Simulation summary

Formula; Space group; System; Theory; Remark; Result
gas-phase electron-impact dissociative ionization InH3(NH3) + e⁻ → InH3⁺ (weakly bound complex) + NH3 + 2e⁻; -; -; PBE0-D3(BJ)//ωB97X-D3(BJ); not checked against measurements; thermochemical threshold energy at 0 K 10.18 eV
HfCp(NH) adsorbed on Hf/N-terminated HfN(100); -; -; optB88-vdW//rev-vdW-DF2; "the same calculation in rev-vdW-DF2 missed its lab check; the program warned about an electronic state"; formation energy (against Hf(s), CH4(g), NH3(g) and H2(g)) 2.72 eV
amorphous HfO2 with 6.7 OH per nm²; -; "C atom (in C5H9O2; bonded to 2 O and C) of reacted tBuCOOH (split into C5H9O2 (on Hf) and H (on O)), coverage 0.84 per nm²"; r²SCAN ΔSCF on r²SCAN+rVV10 geometries; "its lab check passed, but had no case like this; one small patch, and a learned potential made the glass; other products may be lower; less sure, as electrons probably drifted into a level that the hole pulls down"; core-level C 1s binding energy (from the vacuum level of the adsorbate-free surface, calibrated to one measured line) 292.79 eV
Pca2₁ Hf0.5Zr0.5O2 with 6.25% Lu on cation sites, compensated by vacancies on 1.56% of O sites; -; stress-free, single Hf15Zr15Lu2O63 special quasirandom structure, lowest-barrier path found without constraints for polarization reversal in 32 formula units; r²SCAN+rVV10; -; "volume per cation site (at the transition state) 33.67 Å³; computed band gap (at the transition state) 4.2 eV"
ceria (CeO2); Fm-3m; Zn_Ce defect; hybrid DFT (HSE06); -; "distance from the Zn atom to its nearest neighbour, O (charge +4) 1.94 Å; displacement of the Zn atom from the lattice site (charge +4) 0.79 Å; distance from the Zn atom to its nearest neighbour, O (charge +3) 1.98 Å; displacement of the Zn atom from the lattice site (charge +3) 0.69 Å; distance from the Zn atom to its nearest neighbour, O (charge +2) 1.99 Å; displacement of the Zn atom from the lattice site (charge +2) 0.54 Å"
Mg substituting for one Mo atom at a depth of 3.1 Å in Si-terminated tetragonal MoSi2(112); -; -; BEEF-vdW on rescaled rev-vdW-DF2 geometries; "the same calculation in rev-vdW-DF2 missed its lab check on pure metals; a host atom moved far off its site"; "substitution energy (Mg taken from solid Mg, Mo returned to solid Mo) 2.67 eV; segregation energy (from the like site 5.0 Å deep, negative if this site is favored) -0.35 eV"
gaseous IrCp(CO)(SMe2); -; name: carbonyl(cyclopentadienyl)(dimethyl sulfide)iridium; ωB97M-V//ωB97X-D3(BJ); "not checked against measurements; the ion is at best metastable; a dipole-bound anion wouldn't show in this basis"; adiabatic electron affinity (the anion is in loosely held pieces) -0.16 eV
hydroxylated α-cristobalite SiO2(101) (single silanols, 4.9 OH/nm²); -; "O atom (in a molecule with no bond to the surface; bonded to C; accepting 2 H bonds from O) of intact adsorbed acetone, θ = 0.61 nm⁻²"; r²SCAN ΔSCF on r²SCAN+rVV10 geometries; not checked against measurements; "core-level O 1s binding-energy shift (relative to O bonded to C in gaseous acetone) 0.62 eV; initial-state part of the O 1s shift (relative to O bonded to C in gaseous acetone) 1.63 eV; final-state (screening) part of the O 1s shift (relative to O bonded to C in gaseous acetone) -1.01 eV"